DFT results

With r2SCAN+rVV10, we obtain for Ni2In-type calcium difluoride a lowest optical vibration at Γ of -115 cm⁻¹ and a highest vibration at Γ, with the longitudinal shift of 548 cm⁻¹.